formula  symmetry  functional  atomic volume [Å3/atom]
MgNiSiO4  Imma  r²SCAN+U  9.6
FeRuAl4  F222  r²SCAN  13.4
Zr15WO9N16  R3  r²SCAN  13.0
ordered Mg1.5Zn7.5GeF20  P1  HSE  12.0